compound  system  theory  remark  result
low-density non-crystalline InGaZnO$_{4}$ (mass density 5.24 g/cm³)  O atom (bonded to 3 In and 1 Zn; 3.96 Å from the defect) at interstitial H (charge +1; as a hydroxyl; nearest metals In at 2.6 Å, Zn at 2.6 Å, Ga at 2.7 Å, In at 2.8 Å and Zn at 2.8 Å)  r2SCAN  such values missed their lab check; a learned potential made the glass  C_Q (e²qQ/h) of ¹⁷O 2.19 MHz; quadrupole asymmetry parameter η 0.62
amorphous oxide with a metal composition of In:Ga:Zn = 1:2:1  O atom (bonded to 1 In and 2 Ga; 3.13 Å from the defect) at an O vacancy holding one H (charge +1; as H on metal; the missing O was bonded to 3 In and 1 Ga; nearest metals In at 1.9 Å, In at 2.5 Å, In at 2.6 Å, Ga at 2.7 Å and Zn at 3.0 Å)  r2SCAN  such values missed their lab check; a learned potential made the glass; includes a lasting rearrangement of the glass  C_Q (e²qQ/h) of ¹⁷O 5.29 MHz; quadrupole asymmetry parameter η 0.28
amorphous In-Zn mixed oxide with a molar In-to-Zn ratio of 2:1  O atom (bonded to 3 In and 1 Zn at 1.91 to 2.34 Å), melt-quench model no. 1, without defects  HSE06 on r2SCAN geometries  such values missed their lab check; a learned potential made the glass  C_Q (e²qQ/h) of ¹⁷O 1.74 MHz
amorphous oxide with a metal composition of In:Ga:Zn = 3:2:1  O atom (bonded to 1 In, 1 Ga and 1 Zn at 1.81 to 2.38 Å), melt-quench model no. 2, without defects  r2SCAN with semicore states  such values missed their lab check; a learned potential made the glass  C_Q (e²qQ/h) of ¹⁷O -3.66 MHz
amorphous oxide with a metal composition of In:Ga:Zn = 4:2:3  O atom (bonded to 2 In and 2 Ga; 2.90 Å from the defect) at interstitial H (charge +1; as a hydroxyl; nearest metals Zn at 2.2 Å, Zn at 2.6 Å, In at 2.6 Å, In at 2.7 Å and In at 2.8 Å)  LAK on r2SCAN geometries  such values missed their lab check; a learned potential made the glass  C_Q (e²qQ/h) of ¹⁷O 3.63 MHz
am-In$_{2}$O$_{3}$  O atom (bonded to 3 In; 2.59 Å from the defect) at an O vacancy holding one H (charge +1; as H on metal; the missing O was bonded to 4 In; nearest metals In at 2.0 Å, In at 2.1 Å, In at 2.4 Å, In at 2.4 Å and In at 3.7 Å)  HSE06 on r2SCAN geometries  such values missed their lab check; a learned potential made the glass  C_Q (e²qQ/h) of ¹⁷O 6.06 MHz
amorphous In-Ga-Zn oxide (In:Ga:Zn = 2:1:1)  O atom (bonded to 2 In, 1 Ga and 1 Zn at 1.88 to 2.40 Å), defect-free, quenched sample 1  r2SCAN  such values missed their lab check; a learned potential made the glass  C_Q (e²qQ/h) of ¹⁷O 3.46 MHz; quadrupole asymmetry parameter η 0.68
amorphous In-Ga-Zn oxide (In:Ga:Zn = 1:3:2)  O atom (bonded to 1 In, 1 Ga and 1 Zn; 2.92 Å from the defect) at interstitial H (charge -1; as H on metal; nearest metals Zn at 1.7 Å, Zn at 1.7 Å, Zn at 2.4 Å, Zn at 3.1 Å and In at 3.1 Å)  r2SCAN  such values missed their lab check; a learned potential made the glass; usually not the lowest form at this charge  C_Q (e²qQ/h) of ¹⁷O 4.08 MHz; quadrupole asymmetry parameter η 0.87